DFT results

We ran transition-state theory on optB88-vdW//r²SCAN+rVV10 on H2O adsorbed on a full inhibitor layer of butanal (bound by butanal → C4H7O* + ½ H2; 5.6 per nm²) on bare (100) face of TiN (in-plane cell area 1.78 nm², pressure of the gas 10 Pa) (remark: r2SCAN+rVV10 missed its lab check on layers' densities and losses; includes a rearrangement of the surface) and found that its log10(θ) at adsorption-desorption equilibrium for the intact molecule, 250 °C, reactions ignored is -2.6.
We ran transition-state theory on r²SCAN+rVV10 on tricarbonyl(trimethylenemethane)ruthenium adsorbed on a full inhibitor layer of butanethiol (bound by BuSH + F* → C4H9S* + HF; 4.2 per nm²), less one molecule per cell, on a-HfO2 (F coverage: 6.7 nm⁻²) (in-plane cell area 1.19 nm², pressure of the gas 10 Pa) (remark: not checked against measurements; one patch of a glass that a learned potential made; the slab has a lower form; with estimated vibrations) and found that its log10(θ) at adsorption-desorption equilibrium for the intact molecule, 250 °C, reactions ignored is -7.0.